formula; system; functional; remark; thermochemical threshold E_th(0 K) [eV]
WF₂(OH) + F⁻ channel of DEA to gaseous WF₃(OH); -; CCSD(T)//ωB97X-D3(BJ); "not checked against measurements; a ground state's spin is unsure"; 2.17
gas-phase dissociative electron attachment e⁻ + GeCp(OH) → Ge(OH)⁻ + Cp; -; PBE0-D3(BJ)//ωB97X-D3(BJ); not checked against measurements; 2.15
gas-phase dissociative electron attachment e⁻ + nOctSH → CH3CH2CH2CH2CH2CH2CH2 + CH2SH⁻; parent molecule: 1-octanethiol; B2GP-PLYP-D3(BJ)//ωB97X-D3(BJ); not checked against measurements; 2.97
gas-phase dissociative ionization e⁻ + Ni(CO)(CNMe) → Ni(CNMe) + CO⁺ + 2 e⁻; CNMe: methyl isocyanide; CCSD(T)//ωB97X-D3(BJ); "not checked against measurements; some of this molecule's thresholds have a large triples correction"; 16.16
gas-phase reaction e + AlOI → AlI + O⁺ + 2e; -; r2SCAN-D4//ωB97X-D3(BJ); not checked against measurements; 18.34
gas-phase ion-pair formation e⁻ + MoCl3(OMe) → MoCl3⁻ + OCH3⁺ (rearranged) + e⁻; -; B2GP-PLYP-D3(BJ)//ωB97X-D3(BJ); not checked against measurements; 8.22
the gas-phase dissociative ionization e⁻ + PdBr → Pd + Br⁺ + 2 e⁻; -; r2SCAN-D4//ωB97X-D3(BJ); "not checked against measurements; includes a large, rough spin-orbit shift"; 14.62
the gas-phase dissociative ionization e⁻ + GaO(OH) → GaO⁺ + OH + 2 e⁻; -; CCSD(T)//ωB97X-D3(BJ); not checked against measurements; 13.89
the gas-phase dissociative electron attachment e⁻ + Zn(NEt2) → Zn + NEt2⁻; -; ωB97M-V//ωB97X-D3(BJ); not checked against measurements; -0.27
gas-phase dissociative electron attachment e⁻ + Si(O)Me2 → SiMe2 + O⁻; -; PBE0-D3(BJ)//ωB97X-D3(BJ); not checked against measurements; 5.11
gas-phase reaction e + SiOI → SiI + O⁺ + 2e; -; CCSD(T)//ωB97X-D3(BJ); not checked against measurements; 19.10
gas-phase reaction e + MoHF₃ → MoHF₂ + F⁺ + 2e; -; ωB97M-V//ωB97X-D3(BJ); not checked against measurements; 22.61